With r²SCAN+rVV10, we obtain for BaMgS2 (Pmmn) (at 300 K) a phonon frequency at 50% of cumulative κ_lat (grain size 100 nm) of 83 1/cm and a phonon frequency at 90% of cumulative κ_lat (grain size 100 nm) of 272 1/cm.
Calculations on InNbTe2O8 (Pca21) (at 300 kelvin) with r2SCAN yield a phonon frequency at 50% of cumulative κ_lat (grain size 100 nm) of 66 1/cm and a phonon frequency at 90% of cumulative κ_lat (grain size 100 nm) of 365 1/cm.